Simulation summary

When monoclinic Ga2AlAs3 (C2, No. 5) is calculated with PET-OMAD-S+D3(BJ) (machine-learned potential), the formation energy per atom is -0.29 eV atom⁻¹. We ran r²SCAN on monoclinic FePt5 (C2/m, No. 12) and found that its formation energy per atom is -0.19 eV atom⁻¹. We ran HSE06 on trigonal Ta3Cu2Al3 (P3m1, No. 156) (remark: doubtful: it includes the strain energy of another functional's geometry) and found that its formation energy per atom is -0.02 eV atom⁻¹. When tetragonal Zr4Pd4Cu4Ga2AlIn (I-42m, No. 121) is calculated with PBEsol, the formation energy per atom is -0.56 eV atom⁻¹. We ran PET-OMAD-S (machine-learned potential) on tetragonal Ti4N5 (I4/m, No. 87) and found that its formation energy per atom is -1.70 eV atom⁻¹. When Cd4ZnSe3S2 (C2) is calculated with HSE06, the formation energy per atom is -0.77 eV atom⁻¹. We ran PBEsol on tetragonal Ag2HgBr4 (I-42m, No. 121) and found that its formation energy per atom is -0.47 eV atom⁻¹. We ran GAM on Cu3AuAg6 (C2) (remark: doubtful: it includes the strain energy of another functional's geometry) and found that its formation energy per atom is 0.11 eV atom⁻¹.